DFT results

shorted ZrO$_2$-based FeCAP (Pca21 phase, (111) orientation) with W(111) electrodes, 6 cation planes thick, bcc W strained to fit the film, abrupt single-domain model, polarization counted from cubic fluorite, at the interface that the polarization points away from by r²SCAN+rVV10 (remark: not checked against measurements; the electrode is strained by up to 7.2%) → surface density of contacts between the film's O and the electrode's W 13.1 per nm², closest O(film)···W(electrode) contact 1.95 angstrom, mean interfacial bond length between film O and electrode W 2.18 angstrom, surface density of contacts between the film's Zr and the electrode's W 24.1 per nm², closest Zr(film)···W(electrode) contact 2.87 angstrom, mean interfacial bond length between film Zr and electrode W 3.47 angstrom
a shorted capacitor of polar (Pca21) Hf0.5Zr0.5O2 (001) between W(110) electrodes, 8 cation planes thick, ordered alloy, bcc W strained to fit the film, abrupt single-domain model, polarization counted from cubic fluorite, with Nb in place of all the outermost cations and 1/2 O added for each outermost cation at its top interface, polarized away from the top interface, at the interface that the polarization points toward by r²SCAN+rVV10 (remark: not checked against measurements) → surface density of contacts between the film's O and the electrode's W 8.8 per nm², closest O(film)···W(electrode) contact 2.02 angstrom, mean interfacial bond length between film O and electrode W 2.09 angstrom, surface density of contacts between the film's Zr and the electrode's W 15.1 per nm², closest Zr(film)···W(electrode) contact 2.82 angstrom, mean interfacial bond length between film Zr and electrode W 3.26 angstrom